Simulation summary

Formula, Case, Theory, Remark, ¹⁷O quadrupole coupling constant (C_Q) [MHz]
reduced-density amorphous InGaZnO₄ (ρ = 4.75 g cm⁻³), "O atom (bonded to 2 In and 1 Ga at 1.82 to 2.24 Å), quenched sample no. 3, free of defects", r2SCAN with semicore states, "such values missed their lab check; a learned potential made the glass; the sign means little, as η is near 1", 4.75